{"compound": "Cu2In3Ga3P4S4", "space_group": "I222", "method": "AM05", "remark": "doubtful: it includes the strain energy of another functional's geometry", "enthalpy of mixing ΔH_mix from the P-4m2 end members CuIn3P2S2 and CuGa3P2S2 [meV per atom]": 6.909}